r2SCAN meta-GGA predicts that an O atom (bonded to 4 In; 3.60 Å from the defect) at an O vacancy with one H 2.6 Å away (charge -1; as H on metal; the missing O was bonded to 2 In and 1 Zn; the metals nearest to the vacant site are In at 1.5 Å, In at 1.9 Å, Zn at 3.3 Å, Zn at 3.4 Å and Zn at 3.5 Å) in amorphous InGaZnO4 of low density (5.53 g/cm³) (remark: not checked against measurements; a learned potential made the glass; the structure isn't a minimum in HSE06; metals trap two of the electrons, and in HSE06 such forms are almost never as stable as charge +1; without the cell's charged background, about 0.2 eV higher per unit of positive charge; with the core hole its sign may differ) has an initial-state chemical shift of the O 1s binding energy from its mean in the defect-free film of -0.11 eV and an initial-state O 1s core-level binding energy shift relative to the same atom in the defect-free structure of -0.02 eV.